ZnO (zinc monoxide), substitutional Cu on the Zn site paired with a Zn vacancy (Cu_Zn–V_Zn), charge 0, spin 3/2, about C1 symmetry, nucleus: O with 1 Cu at 1.82 Å and 2 Zn at 1.95 Å, 1.82 Å from the atom with the most spin; r²SCAN on HSE06 geometries (remark: another electronic state than HSE06's; sensitive to the k-mesh); ¹⁷O quadrupole coupling constant -3.44 MHz; integrated spin magnetization in the atom's Voronoi volume 0.376 electrons
sinoite (disilicon dinitride oxide), O antisite on the N site paired with a N vacancy (O_N–V_N), charge -1, spin 1/2, about C1 symmetry, nucleus: O with 2 Si at 1.63 to 1.65 Å, part of the defect, 2.59 Å from the atom with the most spin; r²SCAN on HSE06 geometries; ¹⁷O quadrupole coupling constant -4.93 MHz; integrated spin magnetization in the atom's Voronoi volume 0.024 electrons
c-diindium trioxide, substitutional Co on the In site (Co_In), charge 0, spin 2, on the In site with 6 O at a mean 2.18 Å, about S6 symmetry, nucleus: O with 1 Co at 2.06 Å and 3 In at 2.16 to 2.23 Å, 2.06 Å from the atom with the most spin, mean of 6 alike; HSE06 hybrid DFT (remark: the sign means little, as η is near 1); ¹⁷O quadrupole coupling constant 1.68 MHz; EFG asymmetry parameter η 0.92
hexagonal La2O3 in P-3m1, vacancy of O next to interstitial H, charge -2, spin 3/2, on the O site with 4 La at a mean 2.39 Å, about C3v symmetry, nucleus: O with 6 La at 2.68 to 2.83 Å, 6.52 Å from the atom with the most spin, mean of 3 alike; r²SCAN on HSE06 geometries (remark: the ground state is unsure); ¹⁷O quadrupole coupling constant 0.52 MHz; integrated spin magnetization in the atom's Voronoi volume 0.010 electrons
rutile TiO2 in P42/mnm, Al on Ti's site, charge +1, spin 1, about Cs symmetry, nucleus: O with 3 Ti at 1.92 to 2.04 Å, 2.75 Å from the atom with the most spin, mean of 2 alike; r²SCAN on HSE06 geometries; ¹⁷O quadrupole coupling constant -1.45 MHz; integrated spin magnetization in the atom's Voronoi volume 0.062 electrons
InGaZnO4 in P2/m, Co on Ga's site, Ga and Zn ordered in rows, charge 0, spin 2, about Cs symmetry, nucleus: O with 1 Co at 1.98 Å and 3 In at 2.20 to 2.22 Å, 1.98 Å from the atom with the most spin; r²SCAN on HSE06 geometries; ¹⁷O quadrupole coupling constant -0.70 MHz; integrated spin magnetization in the atom's Voronoi volume 0.123 electrons
monoclinic HfO2 in P21/c, S on O's site, charge -1, spin 1/2, on the O site with 3 Hf at a mean 2.08 Å, about C1 symmetry, nucleus: O with 3 Hf at 2.02 to 2.15 Å, 2.15 Å from the atom with the most spin; r²SCAN on HSE06 geometries; ¹⁷O quadrupole coupling constant 1.46 MHz; integrated spin magnetization in the atom's Voronoi volume 0.048 electrons
ordered Hf₀.₅Zr₀.₅O₂ in #7, H in an interstitial position paired with an O interstitial (Hᵢ–Oᵢ), polar orthorhombic phase, Hf and Zr in alternate (001) planes, charge 0, spin 1/2, about C1 symmetry, nucleus: O with 1 O at 2.05 Å, 2 Zr at 2.10 to 2.16 Å and 1 Hf at 2.20 Å, 2.05 Å from the atom with the most spin; r²SCAN on HSE06 geometries (remark: this charge is never the stable one); ¹⁷O quadrupole coupling constant -5.31 MHz; integrated spin magnetization in the atom's Voronoi volume 0.405 electrons